DFT results

Cs2VMnF6 [Fm-3m] | GGA-PBEsol | νH 0.314 | aggregate compressional wave velocity VP 4.702 km s⁻¹ | polycrystalline transverse sound velocity 2.449 km s⁻¹ | θD from the mean sound velocity 327.0 K
CdY3N [Pm-3m] | r²SCAN | νH 0.199 | aggregate compressional wave velocity VP 5.449 km s⁻¹ | polycrystalline transverse sound velocity 3.340 km s⁻¹ | θD from the mean sound velocity 389.2 K
ScMoB2 [Amm2] | GGA-PBEsol | νH 0.181 | aggregate compressional wave velocity VP 8.533 km s⁻¹ | polycrystalline transverse sound velocity 5.324 km s⁻¹ | θD from the mean sound velocity 781.4 K
Cs2PdF6 [Fm-3m] | GGA-PBEsol | νH 0.319 | aggregate compressional wave velocity VP 2.435 km s⁻¹ | polycrystalline transverse sound velocity 1.256 km s⁻¹ | θD from the mean sound velocity 154.7 K
TiRuAuPt [Pmmm] | GGA-PBEsol | νH 0.286 | aggregate compressional wave velocity VP 5.187 km s⁻¹ | polycrystalline transverse sound velocity 2.838 km s⁻¹ | θD from the mean sound velocity 383.7 K
Co3RuPd4Si4 [I-42m] | GGA-PBEsol | νH 0.371 | aggregate compressional wave velocity VP 5.667 km s⁻¹ | polycrystalline transverse sound velocity 2.564 km s⁻¹ | θD from the mean sound velocity 367.4 K
HfCuGaAl [Pmmm] | N12 | νH 0.196 | aggregate compressional wave velocity VP 4.906 km s⁻¹ | polycrystalline transverse sound velocity 3.018 km s⁻¹ | θD from the mean sound velocity 397.5 K
WV2 [Fd-3m] | r²SCAN | νH 0.323 | aggregate compressional wave velocity VP 5.848 km s⁻¹ | polycrystalline transverse sound velocity 2.991 km s⁻¹ | θD from the mean sound velocity 413.0 K
fluorite-type BaBr2 [Fm-3m] | GGA-PBEsol | νH 0.337 | aggregate compressional wave velocity VP 3.064 km s⁻¹ | polycrystalline transverse sound velocity 1.519 km s⁻¹ | θD from the mean sound velocity 152.7 K
Ba2GaTaO6 [Fm-3m] | HSE | νH 0.274 | aggregate compressional wave velocity VP 6.096 km s⁻¹ | polycrystalline transverse sound velocity 3.402 km s⁻¹ | θD from the mean sound velocity 479.2 K
LaYPdZn [Amm2] | GGA-PBEsol | νH 0.386 | aggregate compressional wave velocity VP 3.546 km s⁻¹ | polycrystalline transverse sound velocity 1.527 km s⁻¹ | θD from the mean sound velocity 178.7 K
CaZnSn [F-43m] | HSE | νH 0.219 | aggregate compressional wave velocity VP 4.277 km s⁻¹ | polycrystalline transverse sound velocity 2.566 km s⁻¹ | θD from the mean sound velocity 288.9 K
A15 Mo3Ga | GGA-PBEsol | νH 0.282 | aggregate compressional wave velocity VP 6.481 km s⁻¹ | polycrystalline transverse sound velocity 3.573 km s⁻¹ | θD from the mean sound velocity 482.5 K
rocksalt strontium oxide | r²SCAN | νH 0.236 | aggregate compressional wave velocity VP 5.902 km s⁻¹ | polycrystalline transverse sound velocity 3.469 km s⁻¹ | θD from the mean sound velocity 442.9 K [lab value: Poisson's ratio = 0.21 (cubic, polycrystal, 293 K), longitudinal speed of sound = 5.771 km/s (rock salt, single crystal, 298 K, Hill average from single-crystal constants, ultrasonic pulse), transverse speed of sound = 3.43 km/s (rock salt, polycrystal), Debye temperature = 437.8 K (rock salt, 298 K, from elastic constants, Hill average of single-crystal elastic constants, ultrasonic pulse)]
Fe5NiGa2 [I4/mmm] | GGA-PBEsol | νH 0.354 | aggregate compressional wave velocity VP 5.573 km s⁻¹ | polycrystalline transverse sound velocity 2.648 km s⁻¹ | θD from the mean sound velocity 392.4 K
V2CrW3Pt6 [C2/m] | GGA-PBEsol (remark: not the ground state) | νH 0.268 | aggregate compressional wave velocity VP 5.260 km s⁻¹ | polycrystalline transverse sound velocity 2.960 km s⁻¹ | θD from the mean sound velocity 402.9 K
NaCl-type sodium hydride | GGA-PBEsol | νH 0.172 | aggregate compressional wave velocity VP 5.961 km s⁻¹ | polycrystalline transverse sound velocity 3.753 km s⁻¹ | θD from the mean sound velocity 513.4 K
NbO-type tungsten mononitride | r²SCAN | νH 0.234 | aggregate compressional wave velocity VP 6.998 km s⁻¹ | polycrystalline transverse sound velocity 4.123 km s⁻¹ | θD from the mean sound velocity 601.6 K
La2Rh6BC [Fm-3m] | r²SCAN | νH 0.351 | aggregate compressional wave velocity VP 5.156 km s⁻¹ | polycrystalline transverse sound velocity 2.469 km s⁻¹ | θD from the mean sound velocity 333.0 K
RhPtZnIn [Pmmm] | GGA-PBEsol | νH 0.331 | aggregate compressional wave velocity VP 4.619 km s⁻¹ | polycrystalline transverse sound velocity 2.323 km s⁻¹ | θD from the mean sound velocity 313.1 K
K3TeH [Pm-3m] | GGA-PBEsol | νH 0.199 | aggregate compressional wave velocity VP 3.501 km s⁻¹ | polycrystalline transverse sound velocity 2.146 km s⁻¹ | θD from the mean sound velocity 228.0 K
SrCaZnGa [F-43m] | HSE | νH 0.231 | aggregate compressional wave velocity VP 3.906 km s⁻¹ | polycrystalline transverse sound velocity 2.311 km s⁻¹ | θD from the mean sound velocity 252.4 K
ScCdPt4 [F-43m] | HSE | νH 0.353 | aggregate compressional wave velocity VP 4.261 km s⁻¹ | polycrystalline transverse sound velocity 2.032 km s⁻¹ | θD from the mean sound velocity 263.1 K
Cr3Si-type Mo3Al | GGA-PBEsol | νH 0.270 | aggregate compressional wave velocity VP 6.875 km s⁻¹ | polycrystalline transverse sound velocity 3.857 km s⁻¹ | θD from the mean sound velocity 519.2 K